Q: What does r2SCAN ΔSCF on r2SCAN+rVV10 geometries give for a surface Mo atom (bonded to 10 Mo, and to 2 Cl of the adsorbate; 0.2 Å above the adsorbate-free surface's top heavy atom) beside the adsorbed product of the step WCl4* → WCl3* + Cl* (earlier: WCl5 dissociates at its bond to Cl) on bare Mo(110) (coverage 0.89 per nm²) (remark: its lab check passed, but had no case like this; the product may have lower forms)?
A: The Mo 3d5/2 core-level binding energy relative to EF (calibrated against one experimental peak) is 227.91 eV, the Mo 3d5/2 core-level shift with respect to the substrate line is 0.01 eV, the Mo 3d5/2 initial-state shift vs. the substrate line is 0.14 eV and the final-state contribution to the Mo 3d5/2 core-level shift relative to the substrate peak is -0.13 eV.